[PBEsol] FeCrTe (space group F-43m): E_f = 0.1 eV per atom
[r²SCAN+U] orthorhombic VHPO4 (space group Cmc21, #36): E_f = -2.2 eV per atom
[r2SCAN] monoclinic LiFe3O5 (space group P21, #4): E_f = -1.7 eV per atom
[r2SCAN] LiNiFeO4 (space group C2/m): E_f = -1.5 eV per atom
[r2SCAN] orthorhombic NaBC3 (space group Cmmm, #65): E_f = -0.1 eV per atom
[r²SCANh] monoclinic AgCuSiS3 (space group Cc, #9): E_f = -0.5 eV per atom
[r2SCAN] orthorhombic Ba2TaO3N (space group Immm, #71): E_f = -2.7 eV per atom
[r2SCAN] tetragonal ordered ZnSe0.5S0.5 (space group P-4m2, #115): E_f = -0.9 eV per atom